KRbInCuCl6 in F-43m, 1 + 1 superlattice by HSE06 → calculated E_g 1.21 eV
Nb3Co in Pm-3n by SevenNet-0 (machine-learned potential) → bulk elastic modulus 202 GPa
Mn6O in P-31m by r2SCAN (remark: doubtful: it includes the strain energy of another functional's geometry) → heat of formation 0.21 eV/atom
SrLaNO in R3m by PBEsol → electron effective mass 0.61 m0
TaWS4 in R3m, 1 + 1 superlattice by SCAN → electronic DOS in a window of about ±0.4 eV centered on the Fermi energy 0.331 states/eV per atom
Hf6GeBi2 in P-6 by PET-MAD-S 1.6 (machine-learned potential) → volume per atom 22.0 Å³/atom
CoNiIr4Si4 in P-3m1, 1 + 1 superlattice by r²SCAN+rVV10 → heat of formation -0.58 eV/atom
ordered Ba0.5Sr0.5Mg0.5Zn0.5Si in Pmm2, 1 + 1 superlattice by HSE06 → calculated E_g 0.00 eV